DFT results

We ran r2SCAN+rVV10 on Pt2Ni3In4 in #156 and found that its mean density of states in a window of roughly ±0.2 eV centred on EF is 0.453 states/eV per atom. We ran DFT-HSE06 on TiMoSe4 in #35 and found that its mean density of states in a window of roughly ±0.2 eV centred on EF is 0.279 states/eV per atom. When TiMoN2 in P63/mmc is calculated with WC, the mean density of states in a window of roughly ±0.2 eV centred on EF is 0.433 states/eV per atom. When Ge5MoRh4 in #123 is calculated with SCAN, the mean density of states in a window of roughly ±0.2 eV centred on EF is 0.614 states/eV per atom.